When the gas-phase reaction Ni(CO)3(NMe3) → Ni(CO)2(NMe3) + CO is calculated with PBE0-D3(BJ), the Ni-L bond length in the reactant (L = leaving ligand, bound through C) is 1.776 Å, the total Mayer-Wiberg bond order to the leaving ligand is 0.72, the compliance-based force constant of the bond that breaks is 251 N/m, the q_Bader(leaving ligand) in the reactant is -0.21 e and the D_e to unrelaxed fragments is 183 kJ/mol.

When La_Si in hafnon (HfSiO4) is calculated with r2SCAN with HSE06 band edges + a polaron self-interaction correction (remark: a charge may not be stable; this method missed its lab check on levels), the zero-phonon line for electron capture in charge state 0 is 4.70 eV, the reorganisation energy λ for electron capture by a centre of charge 0 is 1.40 eV, the mean phonon energy ħω for electron capture at q = 0 is 85 meV, the lower bound to the Huang-Rhys S factor for electron capture at a centre in charge state 0 is 16.4, the classical energy barrier to non-radiative electron capture by the defect in charge state 0 is 1.94 eV and the photoluminescence linewidth at 300 K for recombination of a conduction-band electron with the defect in charge state 0 is 0.84 eV.

When the reactant complex of the gas-phase protolysis Ga(CH3)3 + HCOOH → Ga(HCOO)(CH3)2 + CH4 (singlet) is calculated with ωB97X-D3(BJ), the S − ΣS(free reactants) at 298 K, 1 bar is -157.8 J/(mol K) and the Hirshfeld fragment charge (first reactant) is -0.16 e.

We ran transition-state theory on r2SCAN+rVV10 with PBEsol's prefactor on an adsorbed Cu monomer on a pseudomorphic Ir double layer on Rh(111) (remark: not checked against measurements; the program warned about an electronic state; the slab's magnetism may be an artefact; the added element's arrangement is assumed; only a scale, as the barrier is under 3 kT) and found that its hop frequency per pathway in the easiest direction at 400 °C is 1.4e+11 s⁻¹.

When N2O adsorbed on Ru(0001) precovered with 1.9 (EtCp) per nm² (1.59 nm² cell) is calculated with rev-vdW-DF2 (remark: this method missed its lab check on clean surfaces), the adsorption energy ΔE_ads (exothermic negative) is -1.59 eV.

When CH2CH on the Si-terminated (111) surface of C54-phase TiSi2 is calculated with rev-vdW-DF2 (remark: this method missed its lab check), the formation energy relative to CH4(g) and H2(g) is 1.76 eV.

We ran r2SCAN with HSE06 band edges on Cl_i in inverse spinel SnZn2O4 (P4122, no. 91) (remark: a lower state may be missing) and found that its maximum stable charge state is 1 e and its lowest stable charge state is -1 e.

We ran r2SCAN+rVV10 on wurtzite ZnO with Be on 8.33% of the cation sites ((0001) film at +2% biaxial strain, one quasi-random Zn44Be4O48 cell, single domain) (remark: not checked against measurements) and found that its piezoelectric tensor component e33 is 1.60 C/m², its piezoelectric tensor component e31 is -0.50 C/m², its piezoelectric tensor component e15 is -0.42 C/m² and its e31,f is -1.41 C/m².

We ran HSE on Ag_Ga in monoclinic ZnGaInO4 (P2/m, no. 10) (with its cations ordered, net spin 1 μB at charge -1 and 0 μB at charge -2) (remark: such values missed their lab check) and found that its emission linewidth at 0 K for hole capture by the -2 charge state is 0.46 eV.

We ran transition-state theory on optB88-vdW//r2SCAN+rVV10 on the reaction N-H* + HfCl4 → N-HfCl3* + HCl at a full inhibitor layer of butanoic acid (bound by nPrCOOH + NH2* → C4H7O2* + NH3; 4.3 per nm²), less one molecule per cell, on amorphous Si3N4, surface groups: 4.3 NH2/nm² + 4.3 NH/nm² (1.16 nm² cell, gas at 10 Pa) (remark: not checked against measurements; its edge-sharing tetrahedra may be unusually reactive; one patch of a glass that a learned potential made; the slab has a lower form; with estimated vibrations) and found that its log10 of the net rate per site in s⁻¹ at 150 °C, ignoring competing reactions is -6.5, its log10 of the net rate per site in s⁻¹ at 250 °C, ignoring competing reactions is -2.8 and its log10 of the net rate per site in s⁻¹ at 350 °C, ignoring competing reactions is -1.9.

When the fourth transition state in the aqueous cleavage of the Si-N bond of Si(NH2)F2-NH2 (a cluster model of silicon nitride) by HF (3 further explicit waters, etchant at 1 mol/L, associative path; at this point: Si-F forms) is calculated with ωB97M-V/SMD//B3LYP-D4, the Si(central)–N(leaving) Wiberg index is 0.49, the charge of the central Si in Knizia's intrinsic atomic orbital scheme is 1.96 e, the IAO partial charge of the leaving nitrogen atom is -0.77 e and the WBI of the forming Si–F bond is 0.10.

We ran ωB97M-V//PBE0-D3(BJ) on the gas-phase reaction Pt(CH2CHCH2)2 → Pt(CH2CHCH2) + CH2CHCH2 (remark: not checked against measurements) and found that its heat of reaction, ΔH, at 298 K is 396.2 kJ/mol.

When the reaction HfCpCl3 → Hf(C5H5)Cl2* + Cl* (HfCpCl3 = trichloro(cyclopentadienyl)hafnium) at a full inhibitor layer of bis(dimethylamino)dimethylsilane (bound by SiMe2(NMe2)2 → SiC4H12N* + C2H6N*; 1.3 per nm²) on clean W(110) (1.48 nm² cell, gas at 10 Pa) is calculated with transition-state theory on optB88-vdW//r2SCAN+rVV10 (remark: not checked against measurements; with estimated vibrations), the log10[k(250 °C)/s⁻¹] for the adsorbed precursor state reacting is -1.2.

When the O_C–O_i complex in 4H-SiC (P63mc, no. 186) (4H polytype, charge +2, Cs symmetry, local vibrational mode: the highest of 2, an asymmetric C-O-Si stretch) is calculated with r²SCAN, the mode localization (kinetic energy fraction) on the defect's O atom closest to C is 0.70, the fraction of the mode's kinetic energy on a C atom 1.46 Å from the defect's O atom is 0.15, the fraction of the mode's kinetic energy on a Si atom 1.60 Å from the defect's O atom is 0.12 and the angle relative to the crystallographic c direction at which the defect's oxygen closest to carbon vibrates is 80 deg.

When Si on Hf's site in HfZrO4 (Pc) (polar orthorhombic phase, Hf and Zr in alternate (001) planes, charge -1, spin 1/2, about C1 symmetry) is calculated with DD-PBE0 on HSE06 geometries, the spin population summed over all Hf atoms is 0.02 electrons, the spin population summed over all O atoms is 0.34 electrons, the spin population summed over all Si atoms is 0.60 electrons and the spin population summed over all Zr atoms is 0.04 electrons.

When the reaction O-H* + Mo(NtBu)2(NMe2)2 → O-Mo(NtBu)2(NMe2)* + HNMe2 (first ligand exchange) on hydroxyl-terminated α-Al2O3(0001), 15.3 bridging OH per nm² (1.37 nm² cell) is calculated with r2SCAN+rVV10 (remark: not checked against measurements), the E_ads of the unreacted molecule (negative = bound) is -1.03 eV.